First-principles data

According to r²SCAN, an O vacancy with added 2 H near the interface of amorphous SiO2 on amorphous InGaZnO4 (3.3 Å into the amorphous InGaZnO4 from interface 1) (remark: one site in one model; includes a wider rearrangement of the stack; a lower structure may be missing; the passivant doesn't stay bonded at the defect; an unsure charge correction; not checked against measurements) has a binding energy against dissociation into 2 free H atoms (positive = bound), at EF = EV of amorphous InGaZnO4 of 8.64 eV, an energy released on binding 2 free H atoms, for EF at mid-gap of amorphous InGaZnO4 of 7.13 eV and a passivation energy gain relative to 2 free H atoms (positive = bound), for the Fermi level at EC in a-InGaZnO4 of 5.62 eV.
At the HSE06 level, a near-interface Zn vacancy with 2 added H in an amorphous HfO2/amorphous InGaZn4O7 stack (2.2 Å into the amorphous InGaZn4O7 from interface 1) (remark: one site in one model; includes a wider rearrangement of the stack; not checked against measurements) shows a passivation energy gain relative to 2 free H atoms (positive = bound), for the Fermi level at EC in a-InGaZn4O7 of 6.38 eV.
According to HISS, O vacancy with 2 added H atoms near the amorphous Al2O3/amorphous InGa3Zn2O8 interface (4.9 Å into the amorphous InGa3Zn2O8 from interface 1) (remark: one site in one model; a lower structure may be missing; the passivant doesn't stay bonded at the defect; not checked against measurements) has a −ΔE for the capture of 2 free H atoms, with q = +2 before and after capture of 5.31 eV.
According to HISS, an O vacancy with 2 added H atoms near the amorphous Al2O3/bixbyite In2O3(001) interface (2.4 Å into the bixbyite In2O3 from interface 1) (remark: one site in one model; not checked against measurements) has a −ΔE for the capture of 2 free H atoms, with q = +2 before and after capture of 5.44 eV, a −ΔE for the capture of 2 free H atoms, with q = 0 before and after capture of 4.32 eV and a binding energy (positive if bound) relative to 2 free H atoms (Fermi level at the CBM of bixbyite In2O3) of 5.24 eV.
According to r²SCAN, O vacancy with 2 added H atoms near the amorphous Al2O3/amorphous InGaZnO4 interface (1.2 Å into the amorphous Al2O3 from interface 1) (remark: one site in one model; includes a wider rearrangement of the stack; a lower structure may be missing; the passivant doesn't stay bonded at the defect; an unsure charge correction; not checked against measurements) has a binding energy against dissociation into 2 free H atoms (positive = bound), at EF = EV of amorphous InGaZnO4 of 8.05 eV, an energy released on binding 2 free H atoms, for EF at mid-gap of amorphous InGaZnO4 of 6.54 eV and a passivation energy gain relative to 2 free H atoms (positive = bound), for the Fermi level at EC in a-InGaZnO4 of 5.03 eV.
At the HISS level, an O vacancy with added 2 H near the interface of amorphous Al2O3 on amorphous InGaZn4O7 (2.2 Å into the amorphous InGaZn4O7 from interface 1) (remark: one site in one model; a lower structure may be missing; not checked against measurements) shows a −ΔE for the capture of 2 free H atoms, with q = +2 before and after capture of 5.98 eV.